[HSE06@PBE] GaTe in R3m, no. 160, isolated sheet, 4 layers (remark: doubtful): electron affinity χ = 4.0 eV
[GGA-PBE] ordered InP0.2As0.8 in R3m, no. 160, (11-20) surface, 6.5 Å film: electron affinity χ = 4.4 eV